Computed values

We ran vdW-DF-cx on Mg4RhPd2Au in R-3m and found that its volume per atom is 15.8 Å³ per atom. When unstrained MgSe (zincblende, F-43m) is measured, the band gap is 4.0 eV. When wurtzite MgSe in P6_3mc, No. 186 (+1.5% uniaxial strain along [1-100]) is calculated with ωB97X, the calculated energy band gap is 7.97 eV. When orthorhombic Pd5Ag3 in Cmmm, No. 65 (-0.8% uniaxial strain along [010]) is calculated with PBEsol, the near-Fermi-level density of states (DOS, window half-width ≈ 0.2 eV) is 0.838 states/eV per atom, the strain energy is 0.291 meV atom⁻¹ and the stress along the uniaxial loading direction (positive for tension) is -0.702 GPa. When orthorhombic Y2RuNiZn in Imm2, No. 44 (+1% biaxial strain in the (001) plane) is calculated with PBEsol, the volume per atom is 18.7 Å³ per atom. We ran PET-MAD-S 1.6 (machine-learned potential) on trigonal CaLaIr in P3m1, No. 156 and found that its G_VRH is 10.12 GPa, its E_VRH is 26.84 GPa, its elastic stiffness c11 is 56.14 GPa, its elastic stiffness c12 is 28.92 GPa, its elastic stiffness c13 is 14.16 GPa and its elastic stiffness c33 is 27.61 GPa. When MgPb4S5 in R3m is calculated with PBEsol, the volume per atom is 30.8 Å³ per atom. We ran PET-OMAD-S (machine-learned potential) on orthorhombic TiAgAl in Immm, No. 71 and found that its K_0 is 110 GPa. When Nb3Cu2 in I4/mmm (on the lattice of V3Cu2) is calculated with r2SCAN, the near-Fermi-level density of states (DOS, window half-width ≈ 0.2 eV) is 0.577 states/eV per atom, the Drude plasma energy ħω_p averaged over directions is 6.177 eV, the ħω_p,ab is 6.522 eV, the ρ × λ (directional average) is 8.031 10⁻¹⁶ Ω m², the ρλ figure of merit for basal-plane transport is 7.171 10⁻¹⁶ Ω m² and the product of resistivity and electron mean free path along the c direction is 10.57 10⁻¹⁶ Ω m². We ran HSE06 on Cs4Mg2Cd2AsP3 in Fmm2 and found that its formation energy is -0.58 eV/atom. When tetragonal MnFeAl2 in P4/mmm, No. 123 is calculated with PBEsol+DMFT, the largest paramagnetic-state d-shell local moment at long times is 2.251 Bohr magnetons and the largest instantaneous d-shell moment m_inst is 2.743 Bohr magnetons. When rhombohedral RuPdO2 in R-3m, No. 166 is calculated with AM05, the near-Fermi-level density of states (DOS, window half-width ≈ 0.2 eV) is 0.721 states/eV per atom and the Fermi-surface average of v_F is 3.385 10⁵ m/s. When orthorhombic MgCaZn3Te5 in Imm2, No. 44 is calculated with r2SCAN, the mass density is 4.617 g/cc, the mean nearest-neighbor separation is 2.728 Å, the lattice parameter a is 4.447 Å, the b-axis length is 4.454 Å, the unit-cell edge length c is 32.63 Å and the average distance from the Te site to its 4 nearest neighbors is 2.765 Å.